Calculated properties

Q: What does DFT-r2SCAN give for hexagonal PbGa3Cd2Ba5 [#187]?
A: The density is 5.95 g/cm³, the cohesive energy is 2.68 eV per atom and the density of states at the Fermi level is 0.207 per eV per atom.